ZrNbAl4 (space group F-43m), -0.5% biaxial strain in the (001) plane; PET-OMat-S (machine-learned potential) (remark: without LO-TO splitting); highest Γ-point phonon frequency 511 1/cm
sodium beryllium antimonide NaBeSb (space group P4/nmm); HSE06 (remark: without LO-TO splitting); highest Γ-point phonon frequency 480 1/cm